[PBEsol (partly with r2SCAN force constants) + T-matrix and Boltzmann transport] ZnInGaO4 (IGZO) (space group R3m), point defect B(Ga), ordered model, neutral, averaged over directions (remark: the same calculation in r2SCAN missed its lab check; the real, disordered material conducts heat much less well): lattice thermal conductivity at 300 K (1e17 defects/cm³) = 23.2 W/(m K), lattice thermal conductivity at 300 K (1e18 defects/cm³) = 23.2 W/(m K), lattice thermal conductivity at 300 K (1e19 defects/cm³) = 22.7 W/(m K), lattice thermal conductivity at 300 K (1e20 defects/cm³) = 19.4 W/(m K), lattice thermal conductivity at 300 K (1e21 defects/cm³) = 11.6 W/(m K)
[r2SCAN+rVV10] NH2/fluorinated rutile-TiO2(110) (F_t 5.2 nm⁻², F_br 5.2 nm⁻²), coverage 0.87 per nm², intact (remark: not checked against measurements; depends on the slab's thickness; the surface is metastable, as it has a lower form): adsorption energy (negative if bound) = -0.61 eV